Simulation summary

Co2SbAsS2 (space group P2_1) by HSE06 -> energy of formation -0.41 eV/atom
CaSn2Te3 (space group P-3m1) by PBEsol -> hole mass (harmonic mean over directions) 0.120 m_e, shear modulus (Hill average) 26.23 GPa, Young's modulus (Hill average) 65.73 GPa, elastic constant C11 76.81 GPa, elastic constant C12 20.72 GPa
InGa2Al3Sb6 (space group P3m1), at a pressure of 2 GPa by HSE06 -> volume 29.1 Å³/atom
SrCaBiBr (space group R3m) by PBEsol -> mean electron mass 0.14 m_e
Au3Cu5 (space group Cmmm) by r2SCAN -> density of states within about 0.4 eV of the Fermi level 0.276 states/eV per atom
BaMnNiSb2 (space group F222) by PBEsol+DMFT -> largest lasting moment of a d shell in the paramagnet 3.319 μB, largest instantaneous moment of a d shell 3.492 μB
Te2Se (space group R3m), (0001) in-plane biaxial strain of -1% by MACE-MPA-0+D3(BJ) (machine-learned potential) -> energy relative to the unstrained cell 1.166 meV/atom, mean in-plane stress, positive in tension -0.648 GPa
CaRhCl6 (space group R-3m) by r2SCAN -> density of states within about 0.2 eV of the Fermi level 1.550 states/eV per atom, elastic constant C11 7.27 GPa, elastic constant C12 3.52 GPa, elastic constant C13 7.06 GPa, elastic constant C33 56.14 GPa, elastic constant C44 5.00 GPa
ZrTi2O (space group Cmmm) by PBEsol -> phonon-limited resistivity at 300 K 28.8 μΩ cm
Pt (space group P63/mmc) by PET-OMat-S (machine-learned potential) -> energy relative to the fcc structure 27.02 meV/atom
ZrTaSe2Te2 (space group P3m1) by HSE06 (remark: doubtful: it includes the strain energy of another functional's geometry) -> energy of formation -0.93 eV/atom
Cd2MnI5Cl (space group Cm), +1.5% uniaxial strain parallel to [100] by LDA+U -> net moment 0.56 μB/atom
CaF2 (space group Fm-3m), +2% uniaxial strain parallel to [110] by r2SCAN -> lowest optical phonon at the zone centre (negative if imaginary) 242.0 cm⁻¹, mean electronic relative permittivity 2.187, long-wavelength refractive index (mean over directions) 1.479; vs experiment: unstrained CaF2 (Fm-3m): electronic permittivity = 2.06; unstrained CaF2 (fluorite, Fm-3m): refractive index = 1.431 (at 760.8 nm, 293 K)
WSe3 (space group Pm-3m) by HSE06 -> computed band gap 0.00 eV
Ni3InSn2 (space group P6/mmm), (0001) in-plane biaxial strain of -1.5% by PBEsol -> density of states within about 0.2 eV of the Fermi level 0.382 states/eV per atom, energy relative to the unstrained cell 6.582 meV/atom, mean in-plane stress, positive in tension -4.316 GPa
LaSc3S4 (space group Pm-3m) by PBEsol -> density of states within about 0.4 eV of the Fermi level 0.606 states/eV per atom, shear modulus (Hill average) 45.43 GPa, Young's modulus (Hill average) 118.2 GPa, highest zone-centre vibration of the computed cell 384.4 cm⁻¹, energy of mixing from ScS and LaS in the Fm-3m structure 158.2 meV/atom, Poisson's ratio (Hill average) 0.300